Calculated properties

1. SnF4(001), reaction Sn* + 4 F* + 2 HCOOH(g) → Sn vacancy + SnF2(HCOO)2(g) + 2 HF(g) at a top Sn atom (originally bonded to 6 F), 1.65 nm² cell: ωB97M-V//r²SCAN+rVV10 (remark: r2SCAN+rVV10 missed its lab check on which materials etch) energy change of the overall reaction per etched atom 3.81 eV
2. Si, S–Au complex (S<sub>Si</sub>–Au<sub>Si</sub>), charge 0, spin 1/2, about Cs symmetry, nucleus: Si with 4 Si at 2.32 to 2.36 Å, 3.83 Å from the atom with the most spin, mean of 2 alike: r²SCAN on HSE06 geometries (remark: the isotropic part lacks core polarization) A<sub>iso</sub>(²⁹Si) -23.4 MHz, ²⁹Si anisotropic HFCC A<sub>aniso</sub> (A∥ = A<sub>iso</sub> + 2A_aniso) -2.65 MHz
3. gas-phase ligand exchange via proton transfer RhCl3 + (CH3)2NNH2 → Rh(CH3N(CH3)NH)Cl2 + HCl: ωB97M-V//ωB97X-D3(BJ) (remark: this method missed its lab check on transition metals' reaction enthalpies; a ground state's spin is unsure) Δ<sub>r</sub>H(298 K) -110.2 kJ/mol, ΔG of reaction at 100 °C and 1 bar -96.4 kJ/mol, ΔG of reaction at 200 °C and 1 bar -92.8 kJ/mol, ΔG of reaction at 300 °C and 1 bar -89.3 kJ/mol, ΔG of reaction at 400 °C and 1 bar -86.0 kJ/mol
4. the reaction Al(CH3)2* + NiCl2* → Al(CH3)2Cl* + NiCl* on Al-terminated NiAl(100): optB88-vdW//rev-vdW-DF2 (remark: this method puts whole depositions too far uphill) reaction energy relative to isolated adsorbed species, without coadsorbate interactions -0.03 eV
5. 4H-SiC (space group #186), Os-on-Si substitution (Os<sub>Si</sub>), 4H polytype, charge +1, spin 1/2, on the quasi-cubic site of Si, about Cs symmetry, nucleus: Si with 4 C at 1.87 to 1.91 Å, 3.09 Å from the atom with the most spin, mean of 2 alike: DD-PBE0 on HSE06 geometries (remark: the isotropic part lacks core polarization) A<sub>iso</sub>(²⁹Si) -34.9 MHz, ²⁹Si anisotropic HFCC A<sub>aniso</sub> (A∥ = A<sub>iso</sub> + 2A_aniso) -3.99 MHz
6. CH<sub>3</sub>CH<sub>2</sub>I(a) → CH<sub>2</sub>CH<sub>2</sub>I(a) + H(a) on the Ir(111) surface with a preadsorbed fluorine density of 11.6 atoms/nm², lateral cell area: 1.03 nm²: harmonic transition-state theory on r²SCAN+rVV10//rev-vdW-DF2 (remark: the same calculation in rev-vdW-DF2 missed its lab check on clean surfaces' barriers) log10 of the forward rate constant in s⁻¹ at 200 °C 2.9, log10 of the forward rate constant in s⁻¹ at 300 °C 4.3, log10 of the forward rate constant in s⁻¹ at 400 °C 5.4, log10 of the reverse reaction rate per site in s⁻¹ at unit coverages and 300 °C 3.8
7. lanthanum-doped HfO<sub>2</sub> in the polar Pca2_1 phase, La on 6.25% of cation sites with compensating V_O on 1.56% of O sites, epitaxially strained to the (001) plane of the polar phase at +2% biaxial strain, in its own lowest-energy orientation, single Hf<sub>30</sub>La<sub>2</sub>O<sub>63</sub> SQS: DFT-r2SCAN (remark: not checked against measurements) smallest pseudocubic lattice constant 5.009 Å, middle pseudocubic lattice parameter 5.158 Å, long-axis lattice parameter of the pseudocubic cell 5.387 Å
8. Ru (space group #225), [111] tensile test under a steady hydrostatic tensile preload of 2 GPa, otherwise free to deform, stress and strain zeroed after preloading: DFT-r2SCAN (remark: past the first instability in r2SCAN) length of the most stretched Ru–Ru bond at 20% tensile strain 3.029 Å, length of the most stretched Ru–Ru bond at 22.5% tensile strain 3.075 Å
9. amorphous InGaZnO4, In atom (bonded to 6 O; 3.83 Å from the defect) at an O vacancy with one H 2.3 Å away (charge +1; as H on metal; the missing O was bonded to 1 In, 1 Ga and 2 Zn; the metals nearest to the vacant site are Ga at 2.0 Å, Zn at 2.2 Å, Zn at 2.4 Å, In at 3.0 Å and Ga at 3.1 Å): HSE06 on r²SCAN geometries (remark: such values missed their lab check, which had only other elements; a learned potential made the glass) quadrupole coupling constant C_Q of ¹¹⁵In 169 MHz
10. GaP, Ga on the P site (Ga<sub>P</sub>), net spin moment: 3 μB for charge +1, 2 μB for charge 0: HISS (remark: the spin is unsure; from an extrapolated curve; such barriers missed their lab check, and real ones can be far lower) classical electron capture barrier at charge +1 from the configuration coordinate diagram 1.35 eV
11. Ti3SiC2 (space group P63/mmc), Cd migration by the vacancy mechanism, on Si's site, paired with a vacancy of Si: DFT-r2SCAN (remark: not checked against measurements; activation energies built on it missed their lab check) migration barrier within the (001) plane 0.80 eV, E<sub>saddle</sub>,max (solute hops) − E<sub>min</sub> (solute–vacancy pair) 0.80 eV
12. GaF3(01-12) at its fivefold site, top Ga atom (originally bonded to 5 F) carrying 1 en (en = ethylenediamine), 2.01 nm² cell: r²SCAN+rVV10 Bader charge q of the gallium atom 2.16 e, total net charge on the ligands (Bader) 0.40 e, outward displacement of the Ga atom 0.20 Å, minimum Ga-surface bond length 1.90 Å, no. of Ga-surface bonds left 5
13. Ta<sub>2</sub>C (space group #164), vacancy-mediated migration of Ge, substituting for Ta, as a complex with a vacant Ta site: PBEsol on r²SCAN geometries (remark: not checked against measurements; activation energies built on it missed their lab check) migration barrier within the (001) plane 4.27 eV, upper-bound activation energy for migration in three dimensions 5.65 eV, E<sub>saddle</sub>,max (solute hops) − E<sub>min</sub> (solute–vacancy pair) 4.27 eV
14. am-Ga<sub>2</sub>O<sub>3</sub>, hydroxyl's H at interstitial H (charge +1): LAK on r²SCAN geometries (remark: such values missed their lab check, which had only other elements; a learned potential made the glass; some sites include a lasting rearrangement of the glass) ²H C_Q magnitude (mean of 31 sites) 0.239 MHz, unsigned quadrupolar coupling C_Q of the ²H nucleus, lowest value among 31 sites 0.137 MHz, highest absolute value of C_Q(²H) across 31 sites 0.294 MHz, 1σ spread in the magnitude of C_Q(²H) across 31 sites 0.046 MHz, average absolute quadrupolar coupling constant C_Q of H-2, 26 sites with its O bonded to 2 Ga 0.241 MHz, average absolute quadrupolar coupling constant C_Q of H-2, 5 sites with its O bonded to 3 Ga 0.228 MHz
15. α-cristobalite SiO<sub>2</sub>(101) surface with 4.9 single silanol groups per nm², band of the C-O stretch of O bonded to C and Hf (mixed with the rock of CH3 bonded to C; the higher in wavenumber of 2 such; one mode per cell) at the reacting site after the step O-HfCl3* + iPrOH → O-HfCl2(OiPr)* + HCl (earlier: HfCl4 binds at O-H and loses Cl as HCl), A<sub>cell</sub> = 1.6 nm²: rev-vdW-DF2 (remark: such values missed their lab check in r2SCAN+rVV10; the product may have lower forms) harmonic normal-mode frequency 1128 cm⁻¹
16. Al<sub>3</sub>Sc (space group #221), bound Br–vacancy pair, with the vacancy on the Al site,, 4 Sc and 8 Al around Br, counting Al vacancy formation relative to pure Al, Br supplied by HBr with loss of H<sub>2</sub>: r²SCAN+rVV10 on rescaled r²SCAN geometries (remark: not checked against measurements) heat of solution without zero-point correction 2.44 eV, ZPE-corrected solution energy (ZPE from r2SCAN) 2.42 eV